crystal; space group; functional; g(EF) [per eV per atom]
SrBiSb2; P4/mmm; r2SCAN+rVV10; 0.49
Mn2AgAu8; C2/m; r²SCAN; 0.32
CoRu5Ir6; Immm; r²SCAN; 0.88
YMnPdSi2; I-4m2; r²SCAN; 0.31
LaNi2In2; C2/m; r²SCAN; 0.56
Bi2AsP; R3m; r2SCAN+rVV10; 0.10
LaFeIrGe2; I-4m2; r²SCAN; 0.43
HfZr2Zn2; P4/mbm; r²SCAN; 1.23
Rh2Se3; P-31c; r²SCAN; 0.27
ZrCo3B2; R-3m; r²SCAN; 0.37
Zr3Cu4Ge2; P-62m; r²SCAN; 0.36
Mo8P5; Pm; r²SCAN; 0.54
ZrTi2PtN; P4/mmm; r²SCAN; 0.61
Ca3Ag11; Immm; r²SCAN; 0.32
Co2TeSe3; C2/m; r2SCAN+rVV10; 0.48
Rh12Si5; I4/m; r²SCAN; 0.83